LAK on r2SCAN geometries gives an In atom (bonded to 6 O; 3.32 Å from the defect) at an O vacancy with one H 4.4 Å away (charge +1; as H on metal; the missing O was bonded to 1 In and 2 Ga; the metals nearest to the vacant site are Ga at 2.1 Å, Ga at 2.5 Å, In at 2.7 Å, In at 3.1 Å and Ga at 3.2 Å) in amorphous In-Ga oxide (In:Ga = 2:1) (remark: such values missed their lab check, which had only other elements; a learned potential made the glass) a ¹¹⁵In quadrupole coupling C_Q (eQV_zz/h) of -225 MHz.
HSE06 on r2SCAN geometries gives an In atom (bonded to 6 O; to 5 O without the defect; 2.84 Å from the defect) at an O vacancy (charge +2; the missing O was bonded to 2 In and 2 Zn; nearest metals Zn at 2.2 Å, Zn at 2.2 Å, Ga at 2.7 Å, In at 2.8 Å and In at 2.9 Å) in amorphous In-Ga-Zn-O (In:Ga:Zn = 1:1:4) (remark: such values missed their lab check, which had only other elements; a learned potential made the glass) a ¹¹⁵In quadrupole coupling C_Q (eQV_zz/h) of 300 MHz.
LAK on r2SCAN geometries predicts that an In atom (bonded to 6 O; 3.45 Å from the defect) at an O vacancy with one H 2.6 Å away (charge -1; as H on metal; the missing O was bonded to 3 In; the metals nearest to the vacant site are In at 1.5 Å, In at 2.0 Å, In at 2.3 Å, Ga at 3.1 Å and Zn at 3.2 Å) in amorphous In-Ga-Zn oxide (In:Ga:Zn = 2:3:1) (remark: such values missed their lab check, which had only other elements; a learned potential made the glass; metals trap two of the electrons, and in HSE06 such forms are almost never as stable as charge +1) has a ¹¹⁵In quadrupole coupling C_Q (eQV_zz/h) of 251 MHz.
HSE06 on r2SCAN geometries gives an In atom (bonded to 6 O; to 7 O without the defect; 2.55 Å from the defect) at an O vacancy (charge +2; the missing O was bonded to 4 In; nearest metals In at 2.0 Å, In at 2.6 Å, In at 2.6 Å, In at 2.7 Å and In at 3.6 Å) in amorphous In-Ga-Zn-O (In:Ga:Zn = 4:1:1) (remark: such values missed their lab check, which had only other elements; a learned potential made the glass; includes a lasting rearrangement of the glass; the sign means little, as η is near 1) a ¹¹⁵In quadrupole coupling C_Q (eQV_zz/h) of 148 MHz.
HSE06 on r2SCAN geometries gives an In atom (bonded to 6 O at 2.04 to 2.44 Å) in amorphous In-Zn oxide (In:Zn = 5:1) (defect-free, quenched sample 7) (remark: such values missed their lab check, which had only other elements; a learned potential made the glass) a ¹¹⁵In quadrupole coupling C_Q (eQV_zz/h) of -390 MHz.
r2SCAN gives an In atom (bonded to 5 O and 1 H; to 6 O without the defect; 2.13 Å from the defect) at an O vacancy holding one H (charge +1; as H on metal; the missing O was bonded to 3 In and 1 Zn; nearest metals In at 1.9 Å, In at 2.3 Å, In at 2.3 Å, Zn at 2.7 Å and In at 3.3 Å) in amorphous In-Zn mixed oxide with a molar In-to-Zn ratio of 2:1 (remark: such values missed their lab check, which had only other elements; a learned potential made the glass) a ¹¹⁵In quadrupole coupling C_Q (eQV_zz/h) of -238 MHz and an EFG asymmetry parameter η of 0.71.
LAK on r2SCAN geometries predicts that an In atom (bonded to 4 O; 3.93 Å from the defect) at an O vacancy (charge +2; the missing O was bonded to 2 In and 2 Zn; nearest metals In at 2.4 Å, In at 2.5 Å, Zn at 2.6 Å, Zn at 2.6 Å and Zn at 3.4 Å) in amorphous In-Zn mixed oxide with a molar In-to-Zn ratio of 1:5 (remark: such values missed their lab check, which had only other elements; a learned potential made the glass) has a ¹¹⁵In quadrupole coupling C_Q (eQV_zz/h) of -225 MHz.
LAK on r2SCAN geometries predicts that an In atom (with a share of the trapped electrons; neighbours O at 2.16, 2.22, 2.23 and 2.34 Å; nearest metal Zn at 2.61 Å; 1.88 Å from the defect) at an O vacancy with one H 3.6 Å away (charge -1; as H on metal; the missing O was bonded to 2 In and 1 Ga; the metals nearest to the vacant site are Zn at 1.5 Å, In at 1.9 Å, Zn at 2.1 Å, Zn at 2.6 Å and Ga at 3.0 Å) in amorphous InGaZnO₄ cooled from the melt at 270 K/ps (remark: such values missed their lab check, which had only other elements; a learned potential made the glass; metals trap two of the electrons, and in HSE06 such forms are almost never as stable as charge +1; includes a lasting rearrangement of the glass) has a ¹¹⁵In quadrupole coupling C_Q (eQV_zz/h) of -391 MHz and an EFG asymmetry parameter η of 0.47.
HSE06 on r2SCAN geometries predicts that an In atom (neighbours O at 2.12, 2.12, 2.15, 2.15, 2.20 and 2.30 Å; nearest metal Zn at 3.02 Å; 2.78 Å from the defect) at interstitial H (charge +1; as a hydroxyl; nearest metals In at 2.5 Å, Zn at 2.6 Å, In at 2.6 Å, Zn at 2.7 Å and Zn at 2.8 Å) in amorphous In-Ga-Zn-O (In:Ga:Zn = 2:1:3) (remark: such values missed their lab check, which had only other elements; a learned potential made the glass) has a ¹¹⁵In quadrupole coupling C_Q (eQV_zz/h) of -109 MHz and an EFG asymmetry parameter η of 0.69.
LAK on r2SCAN geometries predicts that an In atom (bonded to 5 O; 3.11 Å from the defect) at interstitial H (charge +1; as a hydroxyl; nearest metals In at 2.6 Å, Ga at 2.6 Å, Ga at 2.7 Å, In at 2.9 Å and In at 2.9 Å) in amorphous In-Ga mixed oxide with a molar In-to-Ga ratio of 3:1 (remark: such values missed their lab check, which had only other elements; a learned potential made the glass) has a ¹¹⁵In quadrupole coupling C_Q (eQV_zz/h) of -93 MHz.
HSE06 on r2SCAN geometries predicts that an In atom (bonded to 5 O; 2.79 Å from the defect) at an O vacancy with one H 2.3 Å away (charge -1; as H on metal; the missing O was bonded to 1 In and 2 Ga; the metals nearest to the vacant site are Ga at 1.7 Å, In at 1.7 Å, Ga at 2.2 Å, Zn at 3.2 Å and In at 3.2 Å) in amorphous In-Ga-Zn-O (In:Ga:Zn = 2:1:1) (remark: such values missed their lab check, which had only other elements; a learned potential made the glass; it may ionize in a larger cell; metals trap two of the electrons, and in HSE06 such forms are almost never as stable as charge +1) has a ¹¹⁵In quadrupole coupling C_Q (eQV_zz/h) of 264 MHz.
HSE06 on r2SCAN geometries gives an In atom (bonded to 5 O; 2.97 Å from the defect) at interstitial H (charge +1; as a hydroxyl; nearest metals Ga at 2.5 Å, In at 2.7 Å, In at 3.0 Å, Zn at 3.0 Å and Ga at 3.1 Å) in amorphous In-Ga-Zn-O (In:Ga:Zn = 1:2:1) (remark: such values missed their lab check, which had only other elements; a learned potential made the glass) a ¹¹⁵In quadrupole coupling C_Q (eQV_zz/h) of -309 MHz.
r2SCAN gives an In atom (bonded to 5 O and 1 H; to 5 O without the defect; 2.24 Å from the defect) at an O vacancy holding one H (charge +1; as H on metal; the missing O was bonded to 2 In, 1 Ga and 1 Zn; nearest metals Ga at 1.8 Å, Zn at 2.1 Å, In at 2.2 Å, In at 2.5 Å and In at 3.4 Å) in amorphous In-Ga-Zn-O (In:Ga:Zn = 3:2:1) (remark: such values missed their lab check, which had only other elements; a learned potential made the glass) a ¹¹⁵In quadrupole coupling C_Q (eQV_zz/h) of -231 MHz and an EFG asymmetry parameter η of 0.58.
r2SCAN predicts that an In atom (bonded to 6 O at 2.07 to 2.53 Å) in amorphous In-Ga mixed oxide with a molar In-to-Ga ratio of 1:1 (defect-free, quenched sample 7) (remark: such values missed their lab check, which had only other elements; a learned potential made the glass) has a ¹¹⁵In quadrupole coupling C_Q (eQV_zz/h) of 285 MHz and an EFG asymmetry parameter η of 0.63.
r2SCAN gives an In atom (neighbours O at 2.08, 2.16, 2.20, 2.34 and 2.43 Å; H at 1.84 Å; nearest metal Ga at 3.19 Å; 1.84 Å from the defect) at an O vacancy holding one H (charge -1; as H on metal; the missing O was bonded to 1 In, 2 Ga and 1 Zn; nearest metals Zn at 2.1 Å, In at 2.2 Å, Ga at 2.2 Å, Ga at 2.8 Å and Zn at 3.1 Å) in amorphous In-Ga-Zn oxide (In:Ga:Zn = 1:4:1) (remark: such values missed their lab check, which had only other elements; a learned potential made the glass; it may ionize in a larger cell; metals trap two of the electrons, and in HSE06 such forms are almost never as stable as charge +1) a ¹¹⁵In quadrupole coupling C_Q (eQV_zz/h) of 339 MHz and an EFG asymmetry parameter η of 0.27.
r2SCAN predicts that an In atom (bonded to 6 O; 3.66 Å from the defect) at an O vacancy with one H 2.9 Å away (charge -1; as H on metal; the missing O was bonded to 2 In, 1 Ga and 1 Zn; the metals nearest to the vacant site are Ga at 1.4 Å, In at 2.0 Å, In at 2.2 Å, Zn at 2.4 Å and Ga at 3.2 Å) in amorphous In-Ga-Zn-O (In:Ga:Zn = 3:1:1) (remark: such values missed their lab check, which had only other elements; a learned potential made the glass; the structure isn't a minimum in HSE06; it may ionize in a larger cell; metals trap two of the electrons, and in HSE06 such forms are almost never as stable as charge +1) has a ¹¹⁵In quadrupole coupling C_Q (eQV_zz/h) of 257 MHz and an EFG asymmetry parameter η of 0.56.
LAK on r2SCAN geometries predicts that an In atom (bonded to 6 O; 3.78 Å from the defect) at an O vacancy holding one H (charge -1; as H on metal; the missing O was bonded to 3 In and 1 Ga; nearest metals Ga at 1.8 Å, In at 2.2 Å, In at 2.4 Å, In at 2.5 Å and Ga at 3.4 Å) in amorphous In-Ga-Zn-O (In:Ga:Zn = 2:1:2) (remark: such values missed their lab check, which had only other elements; a learned potential made the glass; it may ionize in a larger cell; metals trap two of the electrons, and in HSE06 such forms are almost never as stable as charge +1) has a ¹¹⁵In quadrupole coupling C_Q (eQV_zz/h) of -262 MHz.
r2SCAN predicts that an In atom (with a share of the trapped electrons; neighbours O at 2.14, 2.15 and 2.24 Å; nearest metal Zn at 2.52 Å; 1.83 Å from the defect) at an O vacancy with one H 2.7 Å away (charge -1; as H on metal; the missing O was bonded to 1 In, 1 Ga and 1 Zn; the metals nearest to the vacant site are Zn at 1.8 Å, In at 1.8 Å, In at 2.8 Å, In at 2.9 Å and Ga at 3.1 Å) in amorphous In-Ga-Zn-O (In:Ga:Zn = 4:2:3) (remark: such values missed their lab check, which had only other elements; a learned potential made the glass; metals trap two of the electrons, and in HSE06 such forms are almost never as stable as charge +1) has a ¹¹⁵In quadrupole coupling C_Q (eQV_zz/h) of -454 MHz and an EFG asymmetry parameter η of 0.34.
HSE06 on r2SCAN geometries predicts that an In atom (bonded to 6 O at 2.09 to 2.40 Å) (the higher in coupling of 2 such) in amorphous In-Ga-Zn oxide (In:Ga:Zn = 10:1:1) (defect-free, quenched sample 6) (remark: such values missed their lab check, which had only other elements; a learned potential made the glass) has a ¹¹⁵In quadrupole coupling C_Q (eQV_zz/h) of 275 MHz.
LAK on r2SCAN geometries gives an In atom (bonded to 6 O; 2.46 Å from the defect) at interstitial H (charge +1; as a hydroxyl; nearest metals Zn at 2.4 Å, In at 2.5 Å, Zn at 2.5 Å, In at 2.6 Å and Zn at 3.0 Å) in amorphous In-Zn mixed oxide with a molar In-to-Zn ratio of 1:3 (remark: such values missed their lab check, which had only other elements; a learned potential made the glass) a ¹¹⁵In quadrupole coupling C_Q (eQV_zz/h) of 222 MHz.
r2SCAN gives an In atom (bonded to 6 O; 3.68 Å from the defect) at an O vacancy holding one H (charge +1; as H on metal; the missing O was bonded to 3 Ga; nearest metals Ga at 1.7 Å, Ga at 2.1 Å, Ga at 2.2 Å, Ga at 3.4 Å and Ga at 3.6 Å) in amorphous In-Ga mixed oxide with a molar In-to-Ga ratio of 1:5 (remark: such values missed their lab check, which had only other elements; a learned potential made the glass; the structure isn't a minimum in HSE06) a ¹¹⁵In quadrupole coupling C_Q (eQV_zz/h) of 92 MHz and an EFG asymmetry parameter η of 0.72.
HSE06 on r2SCAN geometries predicts that an In atom (bonded to 5 O; 3.35 Å from the defect) at an O vacancy holding one H (charge -1; as H on metal; the missing O was bonded to 5 Zn; nearest metals Zn at 1.8 Å, Zn at 1.9 Å, Zn at 2.1 Å, Zn at 2.2 Å and Zn at 2.3 Å) in amorphous In-Zn oxide (In:Zn = 1:2) (remark: such values missed their lab check, which had only other elements; a learned potential made the glass; it may ionize in a larger cell; metals trap two of the electrons, and in HSE06 such forms are almost never as stable as charge +1) has a ¹¹⁵In quadrupole coupling C_Q (eQV_zz/h) of -169 MHz.
r2SCAN gives an In atom (bonded to 6 O; 3.33 Å from the defect) at an O vacancy holding one H (charge +1; as H on metal; the missing O was bonded to 2 In and 2 Zn; nearest metals Zn at 1.9 Å, In at 2.1 Å, In at 2.2 Å, Zn at 2.3 Å and Zn at 3.0 Å) in amorphous In-Zn mixed oxide with a molar In-to-Zn ratio of 1:1 (remark: such values missed their lab check, which had only other elements; a learned potential made the glass) a ¹¹⁵In quadrupole coupling C_Q (eQV_zz/h) of 241 MHz and an EFG asymmetry parameter η of 0.24.